r2SCAN+rVV10 run on hexagonal antiperovskite Ba3SbN (P63/mmc), at 300 K finished: frequency at 50% cumulative lattice thermal conductivity for 100 nm grains = 51 1/cm, frequency at 90% cumulative lattice thermal conductivity for 100 nm grains = 262 1/cm
r2SCAN+U run on BaNiMo2O8 (#148), evaluated at temperature T = 600 K finished: frequency at 50% cumulative lattice thermal conductivity for 100 nm grains = 50 1/cm, frequency at 90% cumulative lattice thermal conductivity for 100 nm grains = 319 1/cm
r2SCAN run on T2-MgAl2C2 (#164), evaluated at temperature T = 300 K finished: frequency at 50% cumulative lattice thermal conductivity for 100 nm grains = 190 1/cm, frequency at 90% cumulative lattice thermal conductivity for 100 nm grains = 423 1/cm
r2SCAN+rVV10 run on Sr3Si2As4 (#15), evaluated at temperature T = 600 K finished: frequency at 50% cumulative lattice thermal conductivity for 100 nm grains = 55 1/cm, frequency at 90% cumulative lattice thermal conductivity for 100 nm grains = 120 1/cm
r2SCAN run on CuInAl4S8 (#160), evaluated at temperature T = 300 K finished: frequency at 50% cumulative lattice thermal conductivity for 100 nm grains = 63 1/cm, frequency at 90% cumulative lattice thermal conductivity for 100 nm grains = 194 1/cm
r2SCAN run on CaZn2P2 (#164), evaluated at temperature T = 300 K finished: frequency at 50% cumulative lattice thermal conductivity for 100 nm grains = 78 1/cm, frequency at 90% cumulative lattice thermal conductivity for 100 nm grains = 174 1/cm
r2SCAN run on Cu2In2SeS3 (#5), evaluated at temperature T = 300 K finished: frequency at 50% cumulative lattice thermal conductivity for 100 nm grains = 43 1/cm, frequency at 90% cumulative lattice thermal conductivity for 100 nm grains = 84 1/cm
r2SCAN run on Mg2Te2O7 (#8), evaluated at temperature T = 600 K finished: frequency at 50% cumulative lattice thermal conductivity for 100 nm grains = 66 1/cm, frequency at 90% cumulative lattice thermal conductivity for 100 nm grains = 348 1/cm
r2SCAN run on Ca2(CN2)F2 (#164), evaluated at temperature T = 600 K finished: frequency at 50% cumulative lattice thermal conductivity for 100 nm grains = 122 1/cm, frequency at 90% cumulative lattice thermal conductivity for 100 nm grains = 242 1/cm
r2SCAN run on KSi (#142), evaluated at temperature T = 300 K finished: frequency at 50% cumulative lattice thermal conductivity for 100 nm grains = 37 1/cm, frequency at 90% cumulative lattice thermal conductivity for 100 nm grains = 102 1/cm
r2SCAN+rVV10 run on RbFeS2 (#15), evaluated at temperature T = 300 K finished: frequency at 50% cumulative lattice thermal conductivity for 100 nm grains = 68 1/cm, frequency at 90% cumulative lattice thermal conductivity for 100 nm grains = 216 1/cm
r2SCAN run on SrVO2(PO4) (#14), evaluated at temperature T = 600 K finished: frequency at 50% cumulative lattice thermal conductivity for 100 nm grains = 59 1/cm, frequency at 90% cumulative lattice thermal conductivity for 100 nm grains = 291 1/cm
r2SCAN run on NaSm3GeS7 (#173), evaluated at temperature T = 300 K finished: frequency at 50% cumulative lattice thermal conductivity for 100 nm grains = 45 1/cm, frequency at 90% cumulative lattice thermal conductivity for 100 nm grains = 126 1/cm
r2SCAN run on LiPr2OsO6 (P21/c), at 300 K finished: frequency at 50% cumulative lattice thermal conductivity for 100 nm grains = 60 1/cm, frequency at 90% cumulative lattice thermal conductivity for 100 nm grains = 147 1/cm
r2SCAN run on YNbRh2Bi2 (#31), evaluated at temperature T = 300 K finished: frequency at 50% cumulative lattice thermal conductivity for 100 nm grains = 56 1/cm, frequency at 90% cumulative lattice thermal conductivity for 100 nm grains = 101 1/cm
r2SCAN run on strontium fluorapatite (Sr5(PO4)3F), evaluated at temperature T = 300 K finished: frequency at 50% cumulative lattice thermal conductivity for 100 nm grains = 47 1/cm, frequency at 90% cumulative lattice thermal conductivity for 100 nm grains = 172 1/cm